Formula; Space group; Case; Method; Result
hexagonal ScV2B6 (scandium vanadium boride); P6/mmm; -; MVS; density of states within about 0.2 eV of the Fermi energy 0.301 states/eV per atom
Co5Ni4; I4/mmm; neutral Co vacancy (next to 8 Co and 4 Ni), 27-atom cell, Co-rich; PET-OMat-S (machine-learned potential); E_f 1.67 eV
tetragonal intermetallic Ti5AuIn4; P4/mmm; neutral In monovacancy (V(In)) (site 1 of 2), 40-atom simulation cell; r2SCAN; "average displacement of first-nearest-neighbor atoms away from the defect site -0.041 Å; maximum change in position of a host atom 0.081 Å"
cubic SrCuTiH6 (strontium copper titanium hydride); F-43m; -; LDA; "density of states within about 0.4 eV of the Fermi energy 0.606 states/eV per atom; spin polarization around the Fermi energy 60.58 %; maximum local spin moment 0.688 μ_B"
monoclinic Ba2GeNAs; P2_1/m; (0 1 0) surface plane, film thickness 8.4 Å; HSE06; calculated band gap 0.82 eV
Sc6P2S3O; P-1; -; vdW-DF3-opt2; density of states within about 0.4 eV of the Fermi energy 0.409 states/eV per atom
trigonal Hf3PtSe8 (hafnium platinum selenide); P-3m1; -; r2SCAN+D3(BJ); "a-axis lattice constant 3.737 Å; c-axis lattice parameter 24.11 Å"
trigonal PtK2C6N6; P-31m; substitutional B impurity at the C site (B(C)), 1 in every 18 substituted; PBEsol; "calculated largest eigenvalue gap in the neighborhood of the Fermi level 4.452 eV; calculated E_LUMO − E_HOMO 0.558 eV"